DFT results

| crystal | space group | method | result |
|---|---|---|---|
| Y-Rh-Cu compound Y2Rh2Cu | Immm | GGA-PBEsol | mean atomic volume 18.8 Å3/atom |
| Nb-Co-Pt compound NbCo2Pt | Fm-3m | GGA-PBEsol | mean density of states in a window of roughly ±0.2 eV centred on EF 1.376 states/eV per atom; Fermi velocity averaged over the Fermi surface 2.127 10⁵ m/s; spin polarization near the Fermi level -53.93 %; maximum local spin moment 0.455 μ_B |